Calculated properties

LuTlS2 (R-3m), (11-20) surface, 3.9 Å film / GAM / electron affinity (EA) 3.11 eV
Pt2InS3 (P-3m1) / DFT (r2SCAN) / a-axis length 7.228 Å